Calculations on O4 Rh1 V1 (space group I4_1md) (in the RhTaO4 lattice) with PBEsol yield a calculated minimum vertical band gap of 0.298 eV.

Calculations on In3Ga5Se5S3 (space group P3m1) (+0.75% biaxial strain in the (0001) plane) with r2SCAN+D3(BJ) yield a lowest zone-center optical phonon frequency (negative if imaginary) of 12.93 cm-1.

Calculations on Ir3 Zn1 (space group Pmmm) with HISS yield a lowest zone-center optical phonon frequency (negative if imaginary) of 125.2 cm-1.

With r2SCAN+SOC, we obtain for ordered In0.25Ga0.75P0.25Sb0.75 (space group P3m1) a cell volume per atom of 28 Å^3/atom.

With HSE06, we obtain for YCuAu2 (space group I4/mmm) a calculated energy gap of 0.0 eV.

With HSE06, we obtain for Al1 Mo1 (space group Fd-3m) (remark: without LO-TO splitting) a highest-frequency Γ mode without LO–TO splitting of 365 cm-1.

With B3LYP+SOC, we obtain for ordered Cs0.5Rb0.5BrF (space group I4mm) a calculated energy gap of 3.8 eV.

With PBEsol, we obtain for ZnHgTi2O6 (space group R3) (-1.2% uniaxial strain along [0001]) a calculated energy gap of 2.4 eV.

Calculations on Cr2AlB2 MAB phase with PBEsol yield a DOS within ~0.4 eV of EF of 0.559 states/eV per atom and a frequency of the highest optical mode at Γ in the computed cell of 890.2 cm-1.

Calculations on As2 Co2 Zr1 (space group I4/mmm) (in the ZrCo2P2 lattice) with BLYP yield a DOS within ~0.2 eV of EF of 0.471 states/eV per atom, a degree of spin polarisation around EF of -14.94 % and a maximum local spin moment of 0.543 μ_B.

Calculations on Nb1 Pd1 Ti2 (space group Cmmm) with HSE06 yield a cell volume per atom of 16 Å^3/atom.

Calculations on Ir1 Mo1 Ni1 W1 (space group Fmmm) with r2SCAN yield an average distance from W to its 12 nearest neighbors of 2.706 angstrom.

With r2SCAN, we obtain for Ca7LaZn2 (space group Amm2) a DOS within ~0.4 eV of EF of 1.117 states/eV per atom, a frequency of the highest optical mode at Γ in the computed cell of 185.2 cm-1 and an alloy formation enthalpy from the I4/mmm parent compounds Ca4Zn and La4Zn of 49.32 meV atom⁻¹.

Calculations on Cl2 F4 Rb2 Zr1 (space group C2/m) with HSE06 yield a calculated minimum vertical band gap of 6.763 eV, a VRH shear modulus G of 7.93 GPa, a Young's modulus (Voigt–Reuss–Hill average) of 20.05 GPa, a Poisson's ratio (Voigt–Reuss–Hill average) of 0.265, a longitudinal sound velocity vl (polycrystalline) of 2.794 km s⁻¹ and a S-wave velocity of the polycrystalline material of 1.579 km s⁻¹.

Calculations on As2 Ba1 Co1 Ru1 (space group I-4m2) with LDA yield a formation enthalpy of -0.7 eV atom⁻¹.

With SevenNet-0 (machine-learned potential), we obtain for Y2AuZnSi2 (space group P-6m2) (remark: without LO-TO splitting) a highest-frequency Γ mode without LO–TO splitting of 315 cm-1.